(2×2)-O_hcp/Ru(0001) at θ_O = 0.25, surface Ru atom (bonded to 9 Ru, and to Cl of the adsorbate; 1.2 Å below the adsorbate-free surface's top heavy atom; one of 2 alike) beside the adsorbed product of the step TiCl4 → TiCl3* + Cl*, 0.99 nm⁻² coverage
functional: RPBE ΔSCF on r2SCAN+rVV10 geometries
remark: its lab check passed, but had no case like this; the product may have lower forms
binding energy E_b of the ruthenium 3d5/2 level with respect to the Fermi energy after calibration to one experimental line: 279.65 eV
Ru 3d5/2 CLS relative to the substrate component: -0.35 eV